The reaction Zn-O + H2 → Zn-H + H-O of one molecule with one Zn-O bond in InGaZnO4 in non-crystalline form (at one 1.99 Å bond picked as typical, with the attacked Zn bonded to 4 O, and the leaving O to 3 Zn and 1 In at angles of 107°, 108° and 126° to the bond, with the molecule beside it, before it reacts) was studied in r²SCAN+rVV10 (remark: a learned potential made the glass), where its separation between the Zn under attack and the departing O equals 2.00 Å, its distance between the attacked Zn and the attacking H of the molecule equals 2.22 Å, its distance between the molecule's attacking and transferred hydrogen atoms equals 0.75 Å and its leaving O–transferred H separation equals 2.72 Å.
Within r²SCAN+rVV10 on rev-vdW-DF2 geometries, an ordered monolayer of the alcohol C12H26O (R-OH → RO* + ½ H2, R = dodecyl) on (111) face of bare gold (5.49 molecules per nm², 2 per cell) (remark: this kind of calculation missed its lab check; such changes were mostly too negative; without the herringbone reconstruction) is found to have a work function difference (coated minus uncoated) of -0.59 eV.